Simulation summary

RPBE on r²SCAN+rVV10 geometries run on Cu single atom + V_Se(top) in free-standing GaSe monolayer (remark: not checked against measurements; leaving the opening costs more) finished: E_b for penetration through the sheet, from the most stable site = 1.22 eV
RPBE on r²SCAN+rVV10 geometries run on lone Ni adatom on a suspended 1H-MoS₂ sheet, one layer thick, with a 21.8° tilt boundary of pentagons and heptagons with S-S bonds (remark: not checked against measurements; leaving the opening costs more) finished: E_b for penetration through the sheet, from the most stable site = 1.20 eV
rev-vdW-DF2 on r²SCAN+rVV10 geometries run on Al single atom + V_Se(top) in free-standing InSe monolayer (remark: not checked against measurements; a lower state that displaces an atom of the sheet isn't counted) finished: E_b for penetration through the sheet, from the most stable site = 1.15 eV
rev-vdW-DF2 on r²SCAN+rVV10 geometries run on one Pt atom on suspended graphene with a H-saturated double vacancy, each of its 4 edge atoms bearing one H (remark: not checked against measurements; the highest hop lies on one face, not in the crossing; a lower state that displaces an atom of the sheet isn't counted) finished: E_b for penetration through the sheet, from the most stable site = 1.24 eV
rev-vdW-DF2 on r²SCAN+rVV10 geometries run on isolated Mo atom on substrate-free single-layer h-BN with a 21.8° misorientation tilt boundary of pentagons and heptagons having homonuclear N-N bonds (remark: not checked against measurements; the highest hop lies on one face, not in the crossing) finished: E_b for penetration through the sheet, from the most stable site = 2.50 eV
r²SCAN+rVV10 run on single Ni atom on free-standing ML 1T-TiS₂ with a top-bottom S vacancy pair at the shortest possible separation (remark: not checked against measurements; the empty opening is metastable) finished: E_b for penetration through the sheet, from the most stable site = 1.75 eV
RPBE on r²SCAN+rVV10 geometries run on Ir single atom + V_S(top) in free-standing GaS monolayer (remark: not checked against measurements; the highest hop lies on one face, not in the crossing) finished: E_b for penetration through the sheet, from the most stable site = 5.50 eV
r²SCAN+rVV10 run on one W atom on free-standing pristine monolayer 1H-WSe2, at 2% biaxial tension (remark: not checked against measurements; the top is a crossing of two electronic states; assumes that the spin changes freely; a lower state that displaces an atom of the sheet isn't counted) finished: E_b for penetration through the sheet, from the most stable site = 3.05 eV
r²SCAN+rVV10 run on isolated Co atom on unsupported graphene with a carbon divacancy (remark: not checked against measurements; leaving the opening costs more) finished: E_b for penetration through the sheet, from the most stable site = 0.04 eV
r²SCAN+rVV10 run on one Cr atom on free-standing graphene with a divacancy whose 4 rim atoms each carry one H (remark: not checked against measurements; assumes that the spin changes freely; a lower state that displaces an atom of the sheet isn't counted) finished: E_b for penetration through the sheet, from the most stable site = 0.59 eV
RPBE on r²SCAN+rVV10 geometries run on V adatom on free-standing 1H-MoS₂ monolayer with a Mo monovacancy (remark: not checked against measurements; leaving the opening costs more) finished: E_b for penetration through the sheet, from the most stable site = 5.83 eV
RPBE on r²SCAN+rVV10 geometries run on one W atom on free-standing monolayer h-BN with a 21.8° tilt boundary of pentagons and heptagons, with N-N bonds (remark: not checked against measurements; the highest hop lies on one face, not in the crossing; assumes that the spin changes freely) finished: E_b for penetration through the sheet, from the most stable site = 3.70 eV
r²SCAN+rVV10 run on single V atom on freestanding pristine monolayer 1H-WSe₂ (remark: not checked against measurements; the top is a crossing of two electronic states; assumes that the spin changes freely; a lower state that displaces an atom of the sheet isn't counted) finished: E_b for penetration through the sheet, from the most stable site = 1.46 eV
rev-vdW-DF2 on r²SCAN+rVV10 geometries run on single Sc atom on freestanding pristine monolayer 1H-MoTe₂ (remark: not checked against measurements; assumes that the spin changes freely) finished: E_b for penetration through the sheet, from the most stable site = 2.42 eV
r²SCAN+rVV10 run on single Ta atom on freestanding pristine monolayer 1H-WSe₂ (remark: not checked against measurements; the highest hop lies on one face, not in the crossing; assumes that the spin changes freely; a lower state that displaces an atom of the sheet isn't counted) finished: E_b for penetration through the sheet, from the most stable site = 1.06 eV
HSE06+rVV10 on r²SCAN+rVV10 geometries run on one Cr atom on free-standing monolayer 1H-MoSe2 with a vacancy of one Mo and all its six Se neighbours (remark: not checked against measurements; the empty opening is metastable; assumes that the spin changes freely; leaving the opening costs more; a lower state that displaces an atom of the sheet isn't counted) finished: E_b for penetration through the sheet, from the most stable site = 0.59 eV
HSE06+rVV10 on r²SCAN+rVV10 geometries run on one Ru atom on free-standing monolayer GaSe with one Se vacancy in the upper face (remark: not checked against measurements; the highest hop lies on one face, not in the crossing; assumes that the spin changes freely; leaving the opening costs more) finished: E_b for penetration through the sheet, from the most stable site = 5.22 eV
rev-vdW-DF2 on r²SCAN+rVV10 geometries run on Bi adatom on free-standing 1H-MoS₂ monolayer with a Mo monovacancy (remark: not checked against measurements; assumes that the spin changes freely; leaving the opening costs more) finished: E_b for penetration through the sheet, from the most stable site = 1.75 eV
RPBE on r²SCAN+rVV10 geometries run on Bi adatom on free-standing 1H-MoTe₂ monolayer with a Mo monovacancy (remark: not checked against measurements; leaving the opening costs more) finished: E_b for penetration through the sheet, from the most stable site = 2.11 eV
rev-vdW-DF2 on r²SCAN+rVV10 geometries run on one Rh atom on free-standing monolayer 1T-TiS2 with two S vacancies, one in each face and as close as they can be (remark: not checked against measurements; the empty opening is metastable; assumes that the spin changes freely) finished: E_b for penetration through the sheet, from the most stable site = 0.70 eV
RPBE on r²SCAN+rVV10 geometries run on Ti single atom + V_Se(top) in free-standing GaSe monolayer (remark: not checked against measurements; may not be converged; leaving the opening costs more; a lower state that displaces an atom of the sheet isn't counted) finished: E_b for penetration through the sheet, from the most stable site = 1.82 eV
r²SCAN+rVV10 run on one Pt atom on a free-standing 1H-MoS₂ sheet with a MoS3 vacancy complex cut from the top side, three S neighbours of the missing Mo being absent (remark: not checked against measurements; leaving the opening costs more) finished: E_b for penetration through the sheet, from the most stable site = 1.87 eV
RPBE on r²SCAN+rVV10 geometries run on single Ti atom on freestanding 1H-MoS₂ monolayer with two adjacent S vacancies in the top S layer (remark: not checked against measurements) finished: E_b for penetration through the sheet, from the most stable site = 3.30 eV
rev-vdW-DF2 on r²SCAN+rVV10 geometries run on one Sr atom on free-standing pristine monolayer 1T-SnS2 (remark: not checked against measurements) finished: E_b for penetration through the sheet, from the most stable site = 2.42 eV
HSE06+rVV10 on r²SCAN+rVV10 geometries run on one Ta atom on free-standing monolayer InSe with one Se vacancy in the upper face (remark: not checked against measurements; may not be converged; a lower state that displaces an atom of the sheet isn't counted) finished: E_b for penetration through the sheet, from the most stable site = 1.03 eV
rev-vdW-DF2 on r²SCAN+rVV10 geometries run on one Au atom on free-standing monolayer 1H-WSe2 with one W vacancy (remark: not checked against measurements; leaving the opening costs more) finished: E_b for penetration through the sheet, from the most stable site = 0.05 eV
RPBE on r²SCAN+rVV10 geometries run on one Sn atom on free-standing monolayer GaSe with one Se vacancy in the upper face (remark: not checked against measurements; may not be converged; assumes that the spin changes freely) finished: E_b for penetration through the sheet, from the most stable site = 2.11 eV
RPBE on r²SCAN+rVV10 geometries run on isolated Y atom on suspended pristine bilayer SiO₂ (hexagonal) (remark: not checked against measurements; the path didn't fully converge) finished: E_b for penetration through the sheet, from the most stable site = 2.55 eV
RPBE on r²SCAN+rVV10 geometries run on one Mo atom on suspended graphene with a H-saturated double vacancy, each of its 4 edge atoms bearing one H (remark: not checked against measurements; a lower state that displaces an atom of the sheet isn't counted) finished: E_b for penetration through the sheet, from the most stable site = 3.48 eV
HSE06+rVV10 on r²SCAN+rVV10 geometries run on single Rh atom on freestanding pristine monolayer 1H-MoTe₂ (remark: not checked against measurements) finished: E_b for penetration through the sheet, from the most stable site = 2.32 eV
r²SCAN+rVV10 run on Ir single atom + V_Se(top) in free-standing GaSe monolayer (remark: not checked against measurements; assumes that the spin changes freely; leaving the opening costs more) finished: E_b for penetration through the sheet, from the most stable site = 6.06 eV
rev-vdW-DF2 on r²SCAN+rVV10 geometries run on isolated Y atom on a suspended pristine 1T-PtS₂ monolayer (remark: not checked against measurements) finished: E_b for penetration through the sheet, from the most stable site = 2.82 eV